First-principles data

Task: estimate the DFT-r2SCAN result for monoclinic YSc$_{5}$N$_{4}$ (C2/m).
Answer: theoretical density 4.120 g/cc, nearest-neighbor distance averaged over all atoms 2.212 angstrom, unit cell dimension a 17.09 angstrom, length of lattice vector b 3.264 angstrom, cell parameter along the c axis 5.661 angstrom and conventional-cell β 109.3 °

Q: What does DFT-PBEsol give for tetragonal MnCo$_{2}$InGa$_{2}$ (I4/mmm)?
A: The theoretical density is 9.044 g/cc, the nearest-neighbor distance averaged over all atoms is 2.538 angstrom, the unit cell dimension a is 3.996 angstrom, the cell parameter along the c axis is 19.64 angstrom, the average distance between Ga and its 8 nearest neighbours is 2.553 angstrom and the average distance between In and its 8 nearest neighbours is 2.654 angstrom.

Task: estimate the DFT-HSE06 result for rhombohedral Cd$_{2}$HgBe$_{2}$Se$_{5}$ (R3m).
Answer: theoretical density 5.789 g/cc, nearest-neighbor distance averaged over all atoms 2.402 angstrom, unit cell dimension a 4.036 angstrom, cell parameter along the c axis 51.13 angstrom and d$_{avg}$ (Se site to first-shell neighbours) 2.468 angstrom

Q: What does DFT-PBEsol give for VGe (P213)?
A: The theoretical density is 7.350 g/cc, the nearest-neighbor distance averaged over all atoms is 2.438 angstrom, the unit cell dimension a is 4.816 angstrom and the mean distance d$_{avg}$ of the 13 nearest atoms from the V site is 2.755 angstrom.

Q: What does DFT-r2SCAN give for Cu2SiTe3 (Imm2)?
A: The theoretical density is 5.720 g/cc, the nearest-neighbor distance averaged over all atoms is 2.537 angstrom, the unit cell dimension a is 4.229 angstrom, the length of lattice vector b is 12.50 angstrom, the cell parameter along the c axis is 5.908 angstrom and the mean distance d$_{avg}$ of the 4 nearest atoms from the Te site is 2.568 angstrom.
As measured, Cu2SiTe3 (cubic, F-43m) has a density of 5.69 g/cm³ (calculated from X-ray cell).

Task: estimate the DFT-PBEsol result for triclinic AgAuHgSiSeTe$_{3}$ (P1).
Answer: theoretical density 7.202 g/cc, nearest-neighbor distance averaged over all atoms 2.522 angstrom, unit cell dimension a 6.205 angstrom, length of lattice vector b 6.215 angstrom, cell parameter along the c axis 7.357 angstrom and mean distance d$_{avg}$ of the 4 nearest atoms from the Au site 2.683 angstrom

Q: What does DFT-r2SCAN give for TaNb2Mo5 (I4/mmm)?
A: The theoretical density is 10.70 g/cc, the nearest-neighbor distance averaged over all atoms is 2.773 angstrom, the unit cell dimension a is 6.406 angstrom, the cell parameter along the c axis is 6.403 angstrom and the mean distance d$_{avg}$ of the 8 nearest atoms from the Nb site is 2.773 angstrom.

Task: estimate the DFT-r2SCAN result for zinc-blende BeSe (+3% biaxial strain in the (001) plane).
Answer: theoretical density 4.093 g/cc, nearest-neighbor distance averaged over all atoms 2.265 angstrom, shortest bond length from Be to its first coordination sphere 2.265 angstrom, longest Be bond length in the first coordination shell 2.265 angstrom and strain component in the direction normal to (001) -2.447 %
Experiment gives unstrained BeSe (sphalerite, F-43m) a density of 4.315 g/cm³.